First-principles data

Task: estimate the rev-vdW-DF2//r²SCAN+rVV10 result for the etch step (*Si)3Si• + CF4(g) → (*Si)3SiF + CF3(g) (the dangling bond taking F from CF4) on (111) surface of silicon with one F atop every top-layer Si atom (1.15 nm² cell) (remark: not checked against measurements).
Answer: E_ads before reaction (negative = bound) -0.13 eV, energy of reaction between the separated reactants and the separated products -0.17 eV, energy of the adsorbed products relative to the separated reactants, before desorption -0.30 eV and desorption energy of the product molecule 0.13 eV

Q: What does RPBE//r²SCAN+rVV10 give for the reaction O-SiMe3* + SiH(NMe2)3 → O-SiH(NMe2)2* + SiMe3(NMe2) (inhibitor's displacement; following O-H* + SiMe3(NMe2) → O-SiMe3* + HNMe2; the grafted Si is bonded to one O of the surface) on α-cristobalite SiO2(101) with 4.9 single Si-OH groups per nm² (1.63 nm² cell) (remark: not checked against measurements)?
A: The E_ads before reaction (negative = bound) is 0.46 eV, the E(separated products) − E(separated reactants) is 0.24 eV, the overall reaction energy at the best site found, separated reactants to separated products is 0.02 eV, the E(adsorbed products) − E(separated reactants), before desorption is 0.49 eV and the desorption energy E_des (gaseous product) is -0.25 eV.